Calculated properties

## reaction Sc(CH3CH(CH2)CH3)Br2* → Sc(CH3C(CH2)CH3)Br2* + H* on Al/Sc-terminated Al3Sc(111)
rev-vdW-DF2 results
remark: this method puts whole depositions too far uphill
reaction energy (each species adsorbed separately): -0.07 eV

## AsB (space group F4̄3m, no. 216), in shear on (111) along [11-2], other stresses relaxed
HSE06 on r2SCAN geometries results
remark: on a coarse k-mesh that may miss the band edges
band gap (at r2SCAN's highest stress): 0.00 eV

## Ru₂Si₂Y (space group I4/mmm, no. 139)
DFT (r2SCAN) results
remark: not checked against measurements
ballistic conductance per area (across the (001) plane): 0.668 ×10¹⁵ S/m²
ballistic conductance per area (across the (100) plane): 0.509 ×10¹⁵ S/m²
ballistic conductance per area (across the (110) plane): 0.486 ×10¹⁵ S/m²
ballistic conductance per area (across the (101) plane): 0.541 ×10¹⁵ S/m²
ballistic conductance per area (across the (111) plane): 0.491 ×10¹⁵ S/m²
ballistic conductance per area (mean over all planes): 0.560 ×10¹⁵ S/m²

## bare (1̄11) surface of monoclinic HfO₂, etch step CH3F(g) → CH3 (on 1 O) + F (on 1 Hf) (CH3F breaking its C-F bond), 1.31 nm² cell
transition-state theory on RPBE//r2SCAN+rVV10 results
remark: not checked against measurements
log10 of the rate of crossing the barrier in s⁻¹ (from the gas at 1 Torr, per free site, 25 °C): -24.1
log10 of the rate of crossing the barrier in s⁻¹ (from the gas at 1 Torr, per free site, 250 °C): -13.1
log10 of the rate of crossing the barrier in s⁻¹ (from the gas at 1 Torr, per free site, 600 °C): -7.0

## Zr5RuSb3 (space group P63/mcm), r2SCAN structure
hybrid DFT (HSE06) results
product ρλ of resistivity and mean free path (constant mean free path, along a): 27.1 ×10⁻¹⁶ Ω m²
product ρλ of resistivity and mean free path (constant mean free path, along c): 15.2 ×10⁻¹⁶ Ω m²
product ρλ of resistivity and mean free path (constant mean free path, from the conductivity's mean over directions): 21.5 ×10⁻¹⁶ Ω m²

## a free-standing (-101) film of 8 cation layers cut from monoclinic (P21/c) ZrO2, with 2 H2O taken up on each face per 35 Å² cell
LDA on r2SCAN+rVV10 geometries results
remark: not checked against measurements; sensitive to the arrangement of H
magnitude of the difference between its faces' vacuum levels: 0.00 eV

## clean W(110) surface, reaction [S]* + Hf(OtBu)4 → OtBu* + [S]Hf(OtBu)3* (Hf(OtBu)4 = tetrakis(tert-butoxo)hafnium) at a full inhibitor layer of butanethiol (bound by BuSH → C4H9* + S* + ½ H2; 2.7 per nm²), less one molecule per cell,, 1.48 nm² cell
optB88-vdW//r2SCAN+rVV10 results
remark: not checked against measurements
reaction energy (from the separated reactants to the adsorbed products): -0.71 eV

## AlMo₃ (space group Pm3̄n, no. 223), anti-site disordering, long-range order parameter 0.89, where 1 is ordered and 0 random, atoms at rest, averaged over directions
LDA + Kubo-Greenwood on PBEsol geometries results
remark: not checked against measurements
residual resistivity: 103 μΩ cm

## gas-phase reaction between RuOF₄ and HCl yielding the addition product Ru(OH)ClF₄
transition-state theory with Eckart tunneling on PBE0-D3(BJ)//ωB97X-D3(BJ) results
remark: not checked against measurements; spin-contaminated; needs a change of spin, so may be far slower; may be far slower at low pressure
log10 of the rate constant in cm³ molecule⁻¹ s⁻¹ (100 °C, triplet path, high-pressure limit): -26.0
log10 of the rate constant in cm³ molecule⁻¹ s⁻¹ (200 °C, triplet path, high-pressure limit): -23.1
log10 of the rate constant in cm³ molecule⁻¹ s⁻¹ (300 °C, triplet path, high-pressure limit): -21.1
log10 of the rate constant in cm³ molecule⁻¹ s⁻¹ (400 °C, triplet path, high-pressure limit): -19.7

## Si–C bond cleavage by aqueous HF₂⁻ in the low-k organosilicate cluster model Si(OH)F₂-CH₃, 3 further explicit waters, etchant at 1 mol/L, associative path
r2SCAN-D4/SMD//B3LYP-D4 results
remark: this method missed its lab check; the change with temperature is unreliable; B3LYP-D4 and ωB97M-V disagree, so the saddle may be misplaced
log10 of the Eyring rate per bond in s⁻¹ (80 °C, 1 mol/L of etchant): -4.7

## MoO₂I₂ adsorbed on the Mo(110) surface precovered with 23.2 × 10^14 B atoms/cm², 1.12 nm² cell
rev-vdW-DF2 results
remark: this method missed its lab check on clean surfaces; it may split as it lands; it binds differently on the clean surface
change in adsorption energy from the clean surface (positive if weaker): 4.68 eV

## low-density amorphous InGaZnO₄ (5.24 g/cm³), O atom (bonded to 2 In and 1 Zn; 1.68 Å from the defect) at interstitial H (charge -1; as a hydroxyl; nearest metals Ga at 2.5 Å, In at 2.6 Å, Zn at 2.8 Å, In at 3.0 Å and In at 3.1 Å)
DFT (r2SCAN) results
remark: such values missed their lab check; a learned potential made the glass; metals trap two of the electrons, and in HSE06 such forms are almost never as stable as charge +1
quadrupole coupling C_Q of ¹⁷O: 3.33 MHz
field-gradient asymmetry η: 0.67

## an As dangling bond (backed by one Al, one Ga and one In) near the interface of Al2O3 on As-terminated In0.5Ga0.5As(001), 1.1 Å into the In0.5Ga0.5As from interface 1, the upper As-terminated (001) face of In0.5Ga0.5As against Al2O3, total charge 0, reaction: among the atoms of As• + H2O, a step that breaks O-H and forms As-H
LC-ωPBE + transition-state theory with a kT/h prefactor results
remark: one path at one site in one model; a more direct path may be much lower; may include a change elsewhere in the stack; not checked against measurements
log10 of the zero-point-corrected forward rate per second (at 125 °C): 10.1
log10 of the zero-point-corrected forward rate per second (at 400 °C): 11.5

## β-Si3N4 (space group P63/m), Ge on Si's site next to a vacancy of Si, charge -1, spin 1/2, about C1 symmetry, nucleus: Si with 4 N at 1.69 to 1.75 Å, 1.69 Å from the atom with the most spin
r2SCAN on HSE06 geometries results
net spin on the atom (in its Voronoi cell): -0.004 electrons

## reaction Mo(N(CH3)2)3* → Mo(N(CH3)2)2* + N(CH3)2* on Si-terminated tetragonal MoSi2(112)
rev-vdW-DF2 results
remark: this method puts whole depositions too far uphill
reaction energy (each species adsorbed separately): -1.00 eV

## (0001) plane of low quartz (α-SiO₂) with a silanol number of 9.7 OH/nm² (all geminal), ordered monolayer of the silanetriol C12H25F3O3Si (O-H* + R-Si(OH)3 → O-Si(OH)2R* + H2O, R = 12,12,12-trifluorododecyl)
optB88-vdW on rev-vdW-DF2 geometries results
remark: this kind of calculation missed its lab check; the silanes aren't cross-linked; at one density or more, includes a rearrangement of the surface
packing density with the lowest energy per molecule (out of 3.25 and 4.87): 3.25 molecules/nm²